| Formula | Space group | Case | Functional | Remark | Result |
|---|---|---|---|---|---|
| ZrSiO4 | I41/amd | interstitial Ag | DD-RSH-CAM | a lower state may be missing; the carriers may be the host's own; less sure for a partly filled d or f shell; this method missed its lab check | charge-state transition level (3+/2+) referenced to the VBM 0.91 eV; charge-state transition level (3+/2+) under the CBM 7.09 eV; charge-state transition level (2+/+) referenced to the VBM 2.14 eV; charge-state transition level (2+/+) under the CBM 5.86 eV |
| GaAl3P4 | P-43m | interstitial Ta, an ordered alloy | DD-RSH-CAM | a lower state may be missing; spin-orbit coupling matters here, and is left out; less sure for a partly filled d or f shell; this method missed its lab check | charge-state transition level (2+/+) referenced to the VBM 1.21 eV; charge-state transition level (2+/+) under the CBM 1.25 eV; charge-state transition level (+/0) referenced to the VBM 1.89 eV; donor ionization energy (+/0) 0.57 eV |
| Si on W's site beside a vacancy of S in free-standing monolayer 2H-WS2 | - | - | DFT-HSE06 | such values missed their lab check | charge-state transition level (+/0) referenced to the VBM 0.22 eV; donor ionization energy (+/0) 2.14 eV; vacuum-referenced (+1/0) charge transition level -5.89 eV; acceptor ionization energy (0/-) 1.59 eV; charge-state transition level (0/-) under the CBM 0.77 eV; vacuum-referenced (0/-1) charge transition level -4.52 eV |
| N adatom on free-standing monolayer GaSe | - | - | r²SCAN+rVV10 + spin-orbit coupling | the same atoms are lower as another defect; such values missed their lab check | charge-state transition level (+/0) referenced to the VBM -0.16 eV; donor ionization energy (+/0) 2.73 eV; vacuum-referenced (+1/0) charge transition level -6.22 eV; acceptor ionization energy (0/-) 1.67 eV; charge-state transition level (0/-) under the CBM 0.90 eV; vacuum-referenced (0/-1) charge transition level -4.39 eV |
| Ga3AlP4 | P-43m | Ir on Al's site, an ordered alloy | DFT-HSE06 | spin-orbit coupling matters here, and is left out; less sure for a partly filled d or f shell; a lower state may be missing; a charge may not be stable | charge-state transition level (+/0) referenced to the VBM 1.02 eV; donor ionization energy (+/0) 1.27 eV; acceptor ionization energy (0/-) 1.07 eV; charge-state transition level (0/-) under the CBM 1.22 eV |
| B-Nb2O5 | C2/c | K on Nb's site | DFT-HSE06 | the host's gap is unsure | charge-state transition level (-/2-) referenced to the VBM 1.94 eV; charge-state transition level (-/2-) under the CBM 2.14 eV; charge-state transition level (2-/4-) referenced to the VBM 2.16 eV; charge-state transition level (2-/4-) under the CBM 1.92 eV |
| Si | - | pair made of substitutional C and an interstitial Co atom (C_Si–Co_i), net spin moment: 2 μB for charge +1, 1 μB for charge 0 | DFT-r2SCAN | the pair isn't bound at some charges; one charge would lose its carrier to a band; this method missed its lab check | charge-state transition level (+/0) referenced to the VBM -0.01 eV; donor ionization energy (+/0) 0.79 eV |
| 2H-MoTe2 | P63/mmc | Li on Mo's site | G0W0@r²SCAN + r²SCAN+rVV10 relaxation energies | not converged with the cell's size; a charge may not be stable; not checked against measurements | charge-state transition level (+/0) referenced to the VBM -0.08 eV |
| GaN | - | pair made of an O atom occupying a N lattice site and a missing N atom (O_N–V_N), spin-polarized, total moment 0 μB at charge state +2 and 1 μB at charge state +1, not the lowest-energy structure but a metastable one at charge state +2 | HISS | the pair isn't bound at some charges; this method missed its lab check | charge-state transition level (2+/+) referenced to the VBM 2.95 eV; charge-state transition level (2+/+) under the CBM 1.10 eV |
| ZnSe | - | interstitial Au atom (Au_i) | HSE06 + a hydrogenic model with r²SCAN's band mass | a lower state may be missing; spin-orbit coupling matters here, and is left out; less sure for a partly filled d or f shell; the host's gap may be too narrow; this method missed its lab check | charge-state transition level (+/0) referenced to the VBM 2.40 eV; donor ionization energy (+/0) 0.02 eV |
| additional indium atom in the amorphous HfO2 matrix | - | lowest-energy site per supercell, averaged over supercells | HSE06 on r²SCAN geometries | not checked against measurements; a learned potential made the glass; charge or spin leaves the guest in some cells | charge-state transition level (+/0) referenced to the VBM 4.49 eV |
| AlAs | - | pair made of an O atom occupying an As lattice site and a Si atom occupying an Al lattice site (O_As–Si_Al), most stable configuration of each charge state | DFT-HSE06 | the pair may not be bound; not checked against measurements | charge-state transition level (2+/+) referenced to the VBM 0.32 eV; pressure coefficient of the energy separation from the VBM up to the (+2/+1) level -107 meV/GPa; linear pressure coefficient of E_CBM − ε(+2/+1) 87 meV/GPa |